Cd4SSe2Te (space group P-4m2) by MN12-SX => calculated Eg (direct) 1.290 eV
Al4P3Sb (space group Amm2), -1.2% uniaxial strain along [100] by HSE06 => calculated Eg (direct) 1.034 eV
Zn8SeTe7 (space group P3m1), (10-10) plane strained biaxially by -3% by HSE06 => calculated Eg (direct) 1.547 eV, ΔE vs. the undeformed cell 15.43 meV per atom, ⟨σ∥⟩ (tension positive) -2.978 GPa
B3N2As (space group C222), fixed B3N2P cell by GW (G0W0@r²SCAN) => calculated Eg (direct) 1.620 eV